Simulation summary

B2 LuZn (Pm3̄m) / DFT (r2SCAN) / density: 9.56 g/cm³ / energy above competing phases: -65 meV/atom / cohesive energy: 3.26 eV/atom / states at Fermi level: 0.626 per eV per atom
sodium bismuth titanate (NaBiTi₂O₆) (R3), neutral oxygen monovacancy / DFT (r2SCAN) / energy of a vacancy of the most electronegative element: 4.71 eV / change of the net moment by a vacancy: 0.00 μB
Ba₃PbS₄ (I4/mmm) / DFT (r2SCAN) / volume: 31.5 Å³ per atom
K₃BP₂ (C2/c) / hybrid DFT (HSE06) / computed band gap: 2.41 eV
LiBaRhF₆ (P312) / r²SCAN, of the electrons alone, at long wavelengths / refractive index: 1.545 / birefringence: 0.012
HfZr6Sn3B8 (P-6m2) / phonons alone in r²SCAN, at 300 K / mean free path of electrons at 300 K in r2SCAN: 21.4 nm
CaTl3F (P4/nmm) / r²SCAN+rVV10 / net moment: 0.00 μB per atom
YIrH₄ (Cmcm) / DFT (PBEsol) / density: 8.72 g/cm³ / states at Fermi level: 0.23 per eV per atom
P₂O₃S₂ (C2) / hybrid DFT (HSE06) / computed band gap: 5.59 eV
SrBrCl (P4/nmm) / DFT (r2SCAN) / volume: 28.7 Å³ per atom
Nb₃V₄Pd (Im3̄m) / r²SCAN+rVV10, for the best-conducting or the mean polarisation / energy of the lowest plasmon for the best-conducting or the mean polarisation: 10.78 eV
norsethite barium magnesium carbonate (R3̄m) / hybrid DFT (HSE06) / computed least direct gap: 6.15 eV
LuHS (P6̄m2) / perturbation theory for the dielectric response (r²SCAN) / electronic permittivity behind the polarons: 7.48
iodic acid (HIO₃) (P2₁2₁2₁) / HSE06 with spin-orbit coupling / share of the conduction edge's spins on one axis in HSE06: 85 % / spin splitting at the conduction edge in HSE06: 115 meV / band gap with spin-orbit coupling in HSE06: 4.34 eV / spin splitting at the valence edge in HSE06: 40 meV / Rashba coefficient of the conduction edge in HSE06: 0.69 eV Å / overall share of the conduction edge's spins on one axis in HSE06: 72 %
ZrSiAs (P4/nmm) / phonons alone in PBEsol, at 300 K / mean free path of electrons at 300 K: 9.5 nm
PtTe (R-3m) / r²SCAN+rVV10 / density: 11.04 g/cm³ / energy above competing phases: 41 meV/atom / cohesive energy: 4.64 eV/atom / states at Fermi level: 0.48 per eV per atom